Simulation summary

1. Pd2Cu3Au3 (P2/m): MACE-MPA-0 (machine-learned potential) (remark: without LO-TO splitting) highest-frequency Γ mode without LO–TO splitting 213 cm-1
2. Co2Ru3Re (#38): SevenNet-l3i5 (machine-learned potential) (remark: without LO-TO splitting) highest-frequency Γ mode without LO–TO splitting 276 cm-1